DFT results

Within RPA@r2SCAN, CoMg3In in P4/mmm (remark: doubtful: the cell and its end members may not have kept one structure) is found to have a ΔE_mix vs. Pm-3m CoIn4 and Pm-3m CoMg4 of -53.94 meV atom⁻¹.

Au substituting for Ni in RuPt2NiAl4 in I4/mmm (1 in 4) was studied in DFT (LDA), where its density of electronic states g(E) within roughly 0.4 eV on either side of the Fermi level equals 0.341 states/eV per atom.

Within hybrid DFT (HSE06), YSc4In3N8 in C2/m is found to have a computed widest band gap in the vicinity of the Fermi level of 2.131 eV and a computed highest occupied to lowest unoccupied eigenvalue gap of 2.131 eV.

Within DFT (PBEsol), orthorhombic Cu4UScSi4 in Imma is found to have a density of electronic states g(E) within roughly 0.4 eV on either side of the Fermi level of 0.896 states/eV per atom, a DOS spin polarization near E_F of 57.90 %, a largest single-site spin moment (m_max) of 1.693 Bohr magnetons and a ΔE_mix vs. P4/nmm UCu2Si2 and P4/nmm ScCu2Si2 of 13.21 meV atom⁻¹.

Within MACE-MPA-0 (machine-learned potential), the (010) surface of TiMoTaC3 in C2/m (9.3 Å film) is found to have a γ_surf of 2.97 J/m^2.

Within r2SCAN+D3(BJ), a sheet of InGa2TeSe2 in Cm (2 layers) is found to have a hole effective mass m_h* harmonically averaged over directions of 0.296 m_e.

tetragonal Al5Ni3PtRu in P4mm was studied in PET-OMat-S (machine-learned potential), where its V/N equals 12.9 A^3/atom.

Within SOGGA, FeCo2Ni in P3m1 is found to have a density of electronic states g(E) within roughly 0.4 eV on either side of the Fermi level of 1.078 states/eV per atom, a DOS spin polarization near E_F of -51.53 % and a largest single-site spin moment (m_max) of 2.470 Bohr magnetons.

A Se substitutional on Sb (SeSb) in monoclinic SnCs2Sb2 in C2/c (1 in 12) was studied in hybrid DFT (HSE06), where its computed widest band gap in the vicinity of the Fermi level equals 0.576 eV, its computed highest occupied to lowest unoccupied eigenvalue gap equals 0.576 eV, its total spin magnetic moment of the cell equals 1 Bohr magnetons and its largest single-site spin moment (m_max) equals 0.149 Bohr magnetons.

A Cl substitutional on O (ClO) (next to 2 B) in tetragonal Ca2B2SiO7 in P-421m (1 in 28) was studied in rev-vdW-DF2, where its computed widest band gap in the vicinity of the Fermi level equals 5.263 eV and its computed highest occupied to lowest unoccupied eigenvalue gap equals 0.000 eV.

orthorhombic LuYS3(110) in Cmcm (7.1 Å film) was studied in PET-MAD-S 1.6 (machine-learned potential), where its γ_surf equals 1.03 J/m^2.

A slab model of the (10-10) surface of Cu2Ti (about 7 Å thick, with Ir for the outermost Cu) was studied in DFT (PBEsol), where its density of electronic states g(E) within roughly 0.2 eV on either side of the Fermi level equals 0.913 states/eV per atom.

tetragonal Nb2TaAs in I-4 was studied in BEEF-vdW, where its density of electronic states g(E) within roughly 0.4 eV on either side of the Fermi level equals 0.689 states/eV per atom.

Within hybrid DFT (HSE06), rhombohedral Y8CSe3S4 in R-3m is found to have a density of electronic states g(E) within roughly 0.4 eV on either side of the Fermi level of 0.296 states/eV per atom.

tetragonal Au3Ca2Sr(110) in P4/mmm (12.9 Å film) was studied in hybrid DFT (HSE06), where its vacuum work function equals 2.74 eV.

Re substituting for S (site 1 of 3) in V5S8 in C2/m (1 in 16) was studied in r2SCAN+D3(BJ) (remark: doubtful: it includes the strain energy of another functional's geometry), where its substitutional energy equals 4.36 eV.

orthorhombic AlGaZn2La(100) in Imm2 (10.5 Å film) was studied in DFT (PBEsol), where its γ_surf equals 1.35 J/m^2.

Within HSE12s, Co2Pt3 in I4/mmm is found to have a computed band gap of 0.00 eV.

A S substitutional on Sb (SSb) in rhombohedral ZnCaSbH in R3m (1 in 8) was studied in DFT (PBEsol), where its substitutional energy equals -0.42 eV.

tetragonal Li16AuCu3 in I4/m was studied in MACE-MPA-0 (machine-learned potential), where its Θ_D (elastic) equals 248.3 K.

A neutral N monovacancy (VN) (next to 3 Ge) in tetragonal SnGe5N8 in I-4 (28-atom cell, from the pure elements) was studied in DFT (PBEsol), where its E_f equals 2.51 eV.

Within hybrid DFT (HSE06), a Sb substitutional on Pt (SbPt) in a sheet of PtSnHfS6 (1 in 4) is found to have a substitutional energy of 1.16 eV.

Within r2SCAN+rVV10, trigonal CuNi3Ti2(11-20) in P-3m1 (8.3 Å film) is found to have a γ_surf of 2.24 J/m^2.

The (10-10) surface of HfRhGe in P-62m (17.0 Å film) was studied in r2SCAN+SOC, where its density of electronic states g(E) within roughly 0.2 eV on either side of the Fermi level equals 0.579 states/eV per atom.

Within BEEF-vdW, Ga5P2As2Sb in C2 is found to have a computed widest band gap in the vicinity of the Fermi level of 0.812 eV and a computed highest occupied to lowest unoccupied eigenvalue gap of 0.812 eV.

Within hybrid DFT (HSE06), a neutral Ge monovacancy (VGe) (site 2 of 7) in trigonal Sn3Ge7Si2 in P3m1 (36-atom cell) is found to have a density of electronic states g(E) within roughly 0.4 eV on either side of the Fermi level of 0.182 states/eV per atom.

monoclinic CdSbP(100) in C2 (8.8 Å film) was studied in DFT (r2SCAN), where its electron affinity χ equals 4.24 eV.

Within DFT (PBEsol), orthorhombic PtIrZr2Si2 in Pmn21 is found to have a density of electronic states g(E) within roughly 0.4 eV on either side of the Fermi level of 0.486 states/eV per atom.

Within DFT (r2SCAN), triclinic Ba2Sb2As3P in P1 is found to have a computed band gap of 0.00 eV.

Within N12-SX, orthorhombic ZnHgSeTe in Pmn21 is found to have a computed band gap of 0.44 eV.

Within DFT (r2SCAN), γ-iron disilicide(110) (9.4 Å film) is found to have a γ_surf of 1.66 J/m^2.

Within DFT (r2SCAN), tetragonal Al2GaCo3 in P4/mmm is found to have a density of electronic states g(E) within roughly 0.2 eV on either side of the Fermi level of 0.453 states/eV per atom.